First-principles data

Formula  Space group  Method  Calculated direct gap Eg^dir [eV]
KPtP  Pnma  DFT (PBEsol)  0.61
CaH3IO6  R3  HSE06 hybrid DFT  5.11